Simulation summary

1. Nb₄Ni₃Ir₅ (Pm): PBEsol ΔH_f -0.34 eV atom⁻¹
2. ordered Pd₃Te₀.₅Se₃.₅ (Cm): rev-vdW-DF2 (remark: doubtful: it includes the strain energy of another functional's geometry) ΔH_f -0.23 eV atom⁻¹
3. In₄SnSb₂Se (I4̄2m): HSE06 ΔH_f -0.25 eV atom⁻¹
4. MgIrNiGa (F4̄3m): PET-OMat-S (machine-learned potential) ΔH_f -0.39 eV atom⁻¹
5. Pb3Te4 (R-3m): rev-vdW-DF2 ΔH_f -0.22 eV atom⁻¹
6. Ba4YAsO8 (Cmmm): SevenNet-0 (machine-learned potential) ΔH_f -2.61 eV atom⁻¹
7. C₄H₉Cl₂F₃O₃PSSb (P2₁/c): MS-PBEl (remark: doubtful: it includes the strain energy of another functional's geometry) ΔH_f -0.68 eV atom⁻¹
8. ordered Hf₀.₅Zr₀.₅Se₁.₇₅Te₀.₂₅ (Pm): r2SCAN (remark: doubtful: it includes the strain energy of another functional's geometry) ΔH_f -1.50 eV atom⁻¹
9. CoGe₂ (cobalt digermanide) (C2/m): r2SCAN ΔH_f 0.03 eV atom⁻¹
10. MnFeNi₄ (Pmmm): PBEsol ΔH_f -0.02 eV atom⁻¹
11. CdGa₂PbAs₄ (I4̄2m): HSE06 ΔH_f -0.23 eV atom⁻¹
12. Mg2Cd2S3Te (R3m): PBEsol ΔH_f -0.83 eV atom⁻¹
13. Mg2AgCl5 (Cmcm): optB88-vdW (remark: doubtful: it includes the strain energy of another functional's geometry) ΔH_f -1.70 eV atom⁻¹
14. CaGd₃Se₄ (Cmmm): PBEsol (remark: not the ground state) ΔH_f -1.95 eV atom⁻¹
15. ordered AlP₀.₅As₀.₂₅Sb₀.₂₅ (P3m1): PBEsol ΔH_f -0.36 eV atom⁻¹
16. HfRh6Au2 (Immm): PBEsol ΔH_f -0.21 eV atom⁻¹
17. Ti₈W (I4/mmm): PET-OMAD-S (machine-learned potential) ΔH_f 0.08 eV atom⁻¹
18. NbCoPb (P6̄2m): PBEsol ΔH_f 0.27 eV atom⁻¹
19. ordered BaS₀.₂₅Se₀.₇₅ (R3̄m): LDA (remark: doubtful: it includes the strain energy of another functional's geometry) ΔH_f -2.09 eV atom⁻¹
20. ordered Hf₁.₅Zr₀.₅SiTe (P3m1): PBEsol ΔH_f -0.82 eV atom⁻¹
21. Zr₂GeSb₃ (P4̄m2): HSE06 (remark: doubtful: it includes the strain energy of another functional's geometry) ΔH_f -0.69 eV atom⁻¹
22. Hf₄C₃Se (Cmmm): r2SCAN ΔH_f -1.05 eV atom⁻¹
23. ordered Mg₀.₂₅Cd₀.₇₅Se₀.₂₅Te₀.₇₅ (Amm2): HSE06 ΔH_f -0.73 eV atom⁻¹
24. Ni2W2Si3Ge (P4mm): r2SCAN ΔH_f 0.06 eV atom⁻¹
25. CoIrAl (F4̄3m): RPA@PBEsol (remark: doubtful: it includes the strain energy of another functional's geometry) ΔH_f -0.09 eV atom⁻¹
26. Ir2Ni2Ge3Si (Pm): PBEsol ΔH_f -0.44 eV atom⁻¹
27. Co₂NiSn (P4/mmm): MACE-MPA-0 (machine-learned potential) (remark: doubtful: it relaxed to a cell whose proportions differ from the given one's by over 8%) ΔH_f 0.03 eV atom⁻¹
28. IrAsF₆ (R3̄): r2SCAN ΔH_f -1.75 eV atom⁻¹
29. C₂ZnN₂Se₂ (P2₁/c): r²SCAN+D3(BJ)-ATM ΔH_f 0.20 eV atom⁻¹
30. Mn3Pt2PdNi2 (Pmmm): r2SCAN (remark: doubtful: it includes the strain energy of another functional's geometry) ΔH_f -0.42 eV atom⁻¹
31. ScTi₂FeO₆ (R3): PBEsol ΔH_f -2.80 eV atom⁻¹
32. Ag12In3Bi (Im-3m): PET-OMAD-S (machine-learned potential) ΔH_f -0.02 eV atom⁻¹